| compound | space group | case | theory | remark | result | experiment |
|---|---|---|---|---|---|---|
| HfO2 | Pca21 | (100) surface, 7.9 Å film | DFT-PBE | - | VBM depth below vacuum 7.06 eV | - |
| titanium monoxide | - | (10-11) slab, ≈7 Å thick, O → S substitution at the outermost O sites | DFT-PBEsol | - | mean nearest-neighbour (NN) spacing 2.012 angstrom; vertical height h between the lowest and highest atoms 7.824 angstrom; substituent–host nearest-neighbor distance in the film 2.302 angstrom | - |
| GaInO3 | R3 | Zn substituting for In (3-fold site), 25% Zn | r2SCAN+D4 | - | calculated width of the largest electronic gap close to EF 2.341 eV; calculated electronic gap between occupied and empty levels 0.000 eV | undoped GaInO3 (β-Ga2O3 type, C2/m): band gap 3.3 eV (approximate) |
| delta′-NbN | P63/mmc | (10-10) surface, 10.2 Å film | DFT-r2SCAN | doubtful: it includes the strain energy of another functional's geometry | E_surf 2.35 J/m^2 | - |
| AgNiAu2Sn2 | Cmcm | - | PET-OMat-S (machine-learned potential) | - | Voigt–Reuss–Hill shear modulus 15.97 GPa; Young's modulus (Voigt–Reuss–Hill average) 44.43 GPa; ω_max(Γ) of the simulation cell 185.8 1/cm; ν (Hill average) 0.391; vL (polycrystal) 2.845 km/s; speed of sound (shear waves, polycrystal) 1.202 km/s | - |
| ordered Sn0.375Ge0.125Si0.5C | R3m | - | mBJ | - | hole effective mass (harmonic mean over directions) 0.469 m_e | - |
| chalcopyrite zinc tin phosphide | I-42d | (110) surface, 6.0 Å thick | DFT-PBEsol | doubtful: the gap is so narrow that the bands may be crossed or inverted | calculated band-gap energy 0.09 eV | bulk ZnSnP2 (I-42d): band gap 1.45 eV (298 K) |
| hcp copper | - | B_i[0], cell size N_atoms = 36 | DFT-PBEsol | - | density of states within about 0.4 eV of the Fermi energy 0.316 states/eV per atom | - |
| Ga2NAs | P-4m2 | neutral Ga-on-As antisite, 32-atom cell | DFT-PBE | doubtful: the moment doesn't fit the electron count, so bands are partly filled on this k-mesh | net spin magnetisation per cell 0.737 μ_B; largest atomic spin magnetic moment 0.106 μ_B | - |
| Ba2SrPt3Sb3 | R32 | (10-10) surface, 9.1 Å thick | optB88-vdW | - | density of states within about 0.2 eV of the Fermi energy 0.531 states/eV per atom | - |
| Ba2PtH6 | Cmce | (110) surface, 8.2 Å thick | DFT-PBEsol | - | VBM depth below vacuum 3.75 eV | - |
| PdSe2 | Pa-3 | (111) surface, 11.0 Å film | DFT-PBE | - | density of states within about 0.2 eV of the Fermi energy 0.703 states/eV per atom | - |
| Li2HfO3 | C2/c | (010) surface, 13.4 Å film | MACE-MPA-0+D3(BJ) (machine-learned potential) | - | E_surf 2.86 J/m^2 | - |
| PtPdSe2S2 | Pc | two-dimensional crystal, 2-layer slab | rev-vdW-DF2 | - | VBM depth below vacuum 5.26 eV | - |
| NbWMo2S8 | Pmm2 | - | DFT (LDA) | doubtful | density of states within about 0.4 eV of the Fermi energy 0.241 states/eV per atom | - |
| PtSeTe | P-3m1 | - | DFT-PBE | - | density of states within about 0.2 eV of the Fermi energy 0.405 states/eV per atom | - |
| TaWMo2 | Cmm2 | (010) surface, 6.8 Å film | DFT-PBE | - | mean nearest-neighbour (NN) spacing 2.719 angstrom; film thickness (nucleus to nucleus) 4.669 angstrom; shortest nearest-neighbor distance 2.676 angstrom | - |
| ordered Zr0.5Ti0.5B2 | Immm | - | DFT-PBE | - | theoretical density 5.314 g/cm3; mean nearest-neighbour (NN) spacing 2.014 angstrom; lattice constant a 3.107 angstrom; unit cell dimension b 5.378 angstrom; unit-cell edge length c 6.821 angstrom; average distance between Ti and its 12 nearest neighbours 2.471 angstrom | - |
| HfSSe | P3m1 | two-dimensional crystal, 2-layer slab | DFT-PBE | doubtful | CBM depth below vacuum 5.30 eV | - |
| ordered In0.5Ga0.5Se | Pmn2_1 | Pb_In, with 25% lead | DFT-PBEsol | - | lattice constant a 3.997 angstrom; unit cell dimension b 4.287 angstrom; unit-cell edge length c 10.95 angstrom; average nearest-neighbor distance at the 4-coordinate dopant site 2.878 angstrom; relative change in mean atomic volume -0.755 % | - |
| CrCo2Al | Fm-3m | (110) surface, 4.0 Å film | DFT-PBEsol | - | work function 4.93 eV | - |
| TiVCo2Si2 | Pmn2_1 | - | MACE-MPA-0 (machine-learned potential) | - | K0 192 GPa | - |
| aluminum phosphide | Pa-3 | V_P[0], Al-rich environment, 32 atoms per supercell | revPBE | doubtful: it includes the strain energy of another functional's geometry | ΔEf 2.10 eV | - |
| HfZrSe2Te2 | P3m1 | neutral Zr-on-Hf antisite, 24-atom cell | PBE+D3(BJ) | - | density of states within about 0.4 eV of the Fermi energy 0.247 states/eV per atom | - |
| TaAg4W3 | Im-3m | - | DFT-PBE | - | theoretical density 14.26 g/cm3; mean nearest-neighbour (NN) spacing 2.802 angstrom; lattice constant a 6.472 angstrom; average distance between Ta and its 8 nearest neighbours 2.802 angstrom; average distance between Ag and its 8 nearest neighbours 2.802 angstrom | - |
| orthorhombic dinickel silicide | - | (100) surface, 4.9 Å thick | DFT-PBE | doubtful: it includes the strain energy of another functional's geometry | E_surf 1.80 J/m^2 | - |
| antifluorite lithium selenide | - | (111) surface, 10.3 Å thick | PBE+D3 | - | CBM depth below vacuum 1.31 eV | - |
| NbV5Sn2 | P-4m2 | - | DFT-PBE | - | ΔHf -0.06 eV/atom | - |
| wilkmanite (trinickel tetraselenide) | C2/m | (001) surface, 15.8 Å thick | PW91 | - | work function 5.12 eV | - |
| Nb2S5 | C2 | (100) surface, 7.8 Å thick | DFT-PBE | - | E_surf 0.01 J/m^2 | - |
| MoSSe | Imm2 | two-dimensional crystal, 2-layer slab | PBE+D3(BJ) | - | cleavage energy 0.56 J/m^2 | - |
| ordered Ga0.25Al0.75N | Pm | Mg_Al (site 3 of 3), 1 of 12 replaced | DFT-PBEsol | - | lattice constant a 5.042 angstrom; unit cell dimension b 3.145 angstrom; unit-cell edge length c 5.465 angstrom; average nearest-neighbor distance at the 4-coordinate dopant site 2.044 angstrom; relative change in mean atomic volume 1.371 % | - |